Simulation summary

[HSE06 hybrid DFT] In3AlAs4 (space group P-43m), B on As's site, an ordered alloy, with the pure elements as reservoirs (remark: not checked against measurements): E_form (EF at midgap) = 3.57 eV, equilibrium charge state for a mid-gap Fermi level = -2 e, formation energy at the VBM for charge state -1 = 4.17 eV, formation energy at the VBM for charge state -2 = 4.61 eV
[HSE06 hybrid DFT] hexagonal La2O3 (space group P-3m1), C on La's site, with the pure elements as reservoirs (remark: a hybrid suits this metal reservoir poorly; not checked against measurements): E_form (EF at midgap) = 6.78 eV, equilibrium charge state for a mid-gap Fermi level = 1 e, formation energy at the VBM for charge state +1 = 4.14 eV, formation energy at the VBM for charge state -1 = 12.14 eV
[r²SCAN with HSE06 band edges] cuprite (Cu2O), magnesium atom occupying a copper lattice site, chemical potentials referenced to the elemental phases (remark: not checked against measurements): E_form (EF at midgap) = -1.78 eV, equilibrium charge state for a mid-gap Fermi level = 1 e
[r²SCAN with HSE06 band edges] cubic BN (space group #216), fluorine in an interstitial position, chemical potentials referenced to the elemental phases (remark: a lower state may be missing; not checked against measurements): E_form (EF at midgap) = 8.70 eV, equilibrium charge state for a mid-gap Fermi level = 0.00 e
[r²SCAN+rVV10 with HSE06 band edges] 2H-MoSe2 (space group #194), nickel in an interstitial position, chemical potentials referenced to the elemental phases (remark: a lower state may be missing; not checked against measurements): E_form (EF at midgap) = 0.87 eV, equilibrium charge state for a mid-gap Fermi level = 0.00 e
[HSE06 hybrid DFT] Si2ON2 (space group Cmc21), F on N's site, with the pure elements as reservoirs (remark: not checked against measurements): E_form (EF at midgap) = 1.79 eV, equilibrium charge state for a mid-gap Fermi level = 0.00 e, formation energy at the VBM for charge state +2 = -3.50 eV, formation energy at the VBM for charge state 0 = 1.79 eV, formation energy at the VBM for charge state -1 = 6.39 eV, formation energy at the VBM for charge state -2 = 11.00 eV
[rev-vdW-DF2 with HSE06 band edges] zinc-blende InP (space group F-43m), interstitial Ru, with the pure elements as reservoirs (remark: a lower state may be missing; not checked against measurements): E_form (EF at midgap) = 3.31 eV, equilibrium charge state for a mid-gap Fermi level = 1 e
[rev-vdW-DF2 with HSE06 band edges] rhombohedral Pb2ZrTiO6 (space group #160), aluminum atom occupying a zirconium lattice site, chemical potentials referenced to the elemental phases (remark: not checked against measurements): E_form (EF at midgap) = 2.04 eV, equilibrium charge state for a mid-gap Fermi level = -1 e